Calculated properties

Formula & System & Functional & Remark & Core-level Al 2p3/2 binding-energy shift (relative to the substrate's own line) [eV] \\
\hline
Al$_2$O$_3$ (amorphous, 7.2 surface OH per nm²) & surface Al atom (bonded to 5 O, and to F of the adsorbate; 2.0 Å below the adsorbate-free surface's top heavy atom) beside intact adsorbed TaF5, 0.90 nm⁻² coverage & HSE06 ΔSCF on r2SCAN+rVV10 geometries & its lab check passed, but had no case like this; one small patch, and a learned potential made the glass; the surface is metastable, as it has a lower form; a bond of the surface opens & 0.52 \\